Simulation summary

Mg$_{7}$Pd$_{2}$Ga$_{2}$ (C2/m, monoclinic), (11-1) surface by r2SCAN meta-GGA (remark: on (11−1), next to Pd) → barrier to splitting gaseous H2 in r2SCAN 0.366 eV, transition-state energy for splitting H2 in r2SCAN 0.37 eV
stannite Cu2HgGeTe4 (I-42m), (102) surface by r2SCAN meta-GGA (remark: on (102), next to Ge and Te) → barrier to splitting gaseous H2 in r2SCAN 0.951 eV, transition-state energy for splitting H2 in r2SCAN 0.95 eV, energy of H2's fragments side by side in r2SCAN 0.04 eV
Sc$_{5}$As$_{2}$Se (Pnma, orthorhombic), (011) surface by r2SCAN meta-GGA (remark: on (011), with the saddle 0.26 eV below the gas) → barrier to splitting gaseous H2 in r2SCAN 0 eV
Sc5SbTe4 (R-3m), (01-12) surface by r2SCAN meta-GGA (remark: on (01−12), with the saddle 0.11 eV below the gas) → barrier to splitting gaseous H2 in r2SCAN 0 eV
perovskite YCrO$_{3}$, (121) surface by r2SCAN meta-GGA (remark: on (121), next to Cr and O) → barrier to splitting gaseous H2 in r2SCAN 0.03 eV, barrier to splitting adsorbed H2 in r2SCAN 0.26 eV, transition-state energy for splitting H2 in r2SCAN 0.03 eV
HfZr3N (Pmn21), (010) surface by the study of a molecule's splitting in DFT (r²SCAN, on a path from the gas that only a learned potential relaxed) (remark: on (010)) → barrier to splitting gaseous H2 in r2SCAN 0 eV
ScSbS3 (P21/m), (001) surface by r2SCAN meta-GGA (remark: on (001), next to S and Sb) → barrier to splitting gaseous H2 in r2SCAN 1.668 eV, energy of H2's fragments side by side in r2SCAN 1.00 eV, transition-state energy for splitting H2 in r2SCAN 1.67 eV
MgPd2Si (Cmcm), (130) surface by r2SCAN meta-GGA (remark: on (130), next to Pd) → barrier to splitting gaseous H2 in r2SCAN 0.42 eV, transition-state energy for splitting H2 in r2SCAN 0.42 eV
LaCu$_{5}$Sn (P6$_{3}$/mmc, hexagonal), (10-10) surface by r2SCAN meta-GGA (remark: on (10−10), nearest to Cu) → barrier to splitting gaseous H2 in r2SCAN 0.094 eV, barrier to splitting adsorbed H2 in r2SCAN 0.21 eV, transition-state energy for splitting H2 in r2SCAN 0.09 eV
Cu2HgSnSe3S (Cm), (001) surface by r2SCAN meta-GGA (remark: on the second side of (001), next to Cu and S) → barrier to splitting gaseous H2 in r2SCAN 1.519 eV, energy of H2's fragments side by side in r2SCAN 1.42 eV, transition-state energy for splitting H2 in r2SCAN 1.52 eV
Ti$_{4}$BN$_{2}$ (Cmcm, orthorhombic), (130) surface by r2SCAN meta-GGA (remark: on (130), with the saddle 0.29 eV below the gas) → barrier to splitting gaseous H2 in r2SCAN 0 eV
Y$_{3}$Cu$_{2}$Al$_{7}$ (R-3m, rhombohedral), (0001) surface by r2SCAN meta-GGA (remark: on (0001), next to Al and Y) → barrier to splitting gaseous H2 in r2SCAN 0.232 eV, barrier to splitting adsorbed H2 in r2SCAN 0.43 eV, transition-state energy for splitting H2 in r2SCAN 0.23 eV, energy of H2's fragments side by side in r2SCAN -0.03 eV
Zr$_{2}$Tc (Cmcm, orthorhombic), (001) surface by the study of a molecule's splitting in DFT (r²SCAN, on a path from the gas that only a learned potential relaxed) (remark: on (001)) → barrier to splitting gaseous H2 in r2SCAN 0 eV
L21 Co$_{2}$NbGa, (110) surface by r2SCAN meta-GGA (remark: on (110), with the saddle 0.37 eV below the gas) → barrier to splitting gaseous H2 in r2SCAN 0 eV
Mg$_{2}$Pd$_{5}$Sb (Pbam, orthorhombic), (201) surface by the study of a molecule's splitting in DFT (r²SCAN, on a path from the gas that only a learned potential relaxed) (remark: on (201)) → barrier to splitting gaseous H2 in r2SCAN 0 eV
Sc$_{2}$CoZn (P4/mmm, tetragonal), (001) surface by the study of a molecule's splitting in DFT (r²SCAN, on a path from the gas that only a learned potential relaxed) (remark: on the Sc side of (001)) → barrier to splitting gaseous H2 in r2SCAN 0 eV